crystal  system  functional  remark  stable charge across the gap of Si [e]
SiO2 on Si(001) under 1.5% biaxial tension  Si dangling bond (backed by three Si, a model of the Pb1 centre) near the interface, Si side of interface 1, d = 1.1 Å  TASK  one site in one model; shallow levels aren't counted  0.00